Cd2MnNbO6 [C2] was studied in r²SCANh (remark: not the ground state), where its max. atomic spin moment m_s equals 3.465 μB.
A germanium-for-vanadium substitution (site 1 of 2) in barium metavanadate [No. 21] (1 out of 6) was studied in HSE06 hybrid DFT, where its computed maximum gap around the Fermi energy equals 2.094 eV, its computed E_gap (HOMO-LUMO) equals 2.053 eV, its total spin magnetic moment of the cell equals 1 μB and its max. atomic spin moment m_s equals 0.451 μB.
An iron-for-nickel substitution in nickel cobalt sulfide [No. 141] (1 out of 4) was studied in DFT (PBEsol), where its ΔE_sub equals 0.33 eV.
Within rev-vdW-DF2, a germanium-for-tin substitution (next to 4 Au and 2 Sb) in AuSn₃Sb₂ [No. 139] (1 out of 15) is found to have a density of states within about 0.4 eV of the Fermi energy of 0.458 states/eV per atom.
Within HSE06 hybrid DFT, a vanadium-for-titanium substitution in L12 titanium trialuminide [No. 221] (1 out of 8) is found to have a density of states within about 0.4 eV of the Fermi energy of 0.447 states/eV per atom.
a (101̄0)-oriented Sc₃RhAl₃Sn₂ surface [No. 189] (t_film = 12.0 Å) was studied in optB86b-vdW (remark: doubtful: it includes the strain energy of another functional's geometry), where its γ_surf equals 1.26 J m⁻².
Within vdW-DF-cx, a (001) surface slab of nickel monosilicide (t ≈ 8 Å, outermost Ni atoms replaced with Co) is found to have a density of states within about 0.2 eV of the Fermi energy of 0.424 states/eV per atom.
Within r²SCAN+rVV10, a (010)-oriented scandium vanadate surface [No. 13] (t_film = 15.6 Å) is found to have a γ_surf of 0.54 J m⁻².